Calculated properties

hexagonal SnAu₃ (P-6m2)
functional: AM05
remark: doubtful: it includes the strain energy of another functional's geometry
ΔEf: 0.1 eV/atom

tetragonal CoHf₁₀Sb₅ (I422)
functional: DFT-PBE
ΔEf: -0.5 eV/atom

Al2PAs (Pm)
functional: PET-OMat-S (machine-learned potential)
ΔEf: -0.5 eV/atom

orthorhombic ordered Ge₀.₅Sn₀.₅Ta₂C₂ (Imm2)
functional: MACE-MPA-0 (machine-learned potential)
ΔEf: 0.3 eV/atom

LuAl3C3 (P63/mmc)
functional: DFT-r2SCAN
ΔEf: -0.5 eV/atom

GeSb2SeTe3 (Imm2)
functional: PET-OMat-S (machine-learned potential)
ΔEf: -0.1 eV/atom

tetragonal Zn₂Fe₆CSe (P4/mmm)
functional: DFT-PBEsol
ΔEf: 0.5 eV/atom

orthorhombic TiSnMg₂O₆ (Pmm2)
functional: DFT-PBE
ΔEf: -2.3 eV/atom